Computed values

- CaCrP4O12 (space group C2/c): r2SCAN+U avg. Bader charge (Ca) 1.68 e, avg. Bader charge (Cr) 1.59 e, avg. Bader charge (P) 3.89 e, avg. Bader charge (O) -1.57 e
- ZrRhPtGa (space group I-4m2): r2SCAN absorptive part of the interband relative permittivity at 0.5 eV 52, absorptive part of the interband relative permittivity at 0.75 eV 32, absorptive part of the interband relative permittivity at 1 eV 24, absorptive part of the interband relative permittivity at 1.25 eV 25, absorptive part of the interband relative permittivity at 1.5 eV 23, absorptive part of the interband relative permittivity at 2 eV 27
- PuMg2H7 (space group P41212): HSE06 calculated Eg (direct) 2.25 eV
- Ag2InAl2 (space group P4/mbm): r2SCAN minimum Ag–Al interatomic distance 2.76 Å, shortest In–In bond length 2.81 Å
- Rh2O3(II)-type Al2O3: r2SCAN hole effective mass along a 1.4 m_0, effective mass of holes in the c direction 5.7 m_0, hole effective mass along the b axis 6.9 m_0
- SrLaPd4 (space group F-43m): r2SCAN compression modulus 102 GPa
- Fe3Ir (space group R-3m): r2SCAN bare conduction-electron plasma energy Ep 5.62 eV, minimum unscreened plasma energy over polarizations 5.29 eV, lowest plasmon frequency 14.29 eV, Q_LSP (−ε′/ε″) at 633 nm 0.27, fraction of incident sunlight absorbed by an opaque specimen 36 %, visible transmittance T_vis at a film thickness of 10 nm 23 %
- RbAgCu2Cl4 (space group I222): r2SCAN+rVV10 3p-projected electron count per Cl site in the occupied bands 5.6, centroid of the occupied Cl 3p PDOS (E_VBM = 0) -4.03 eV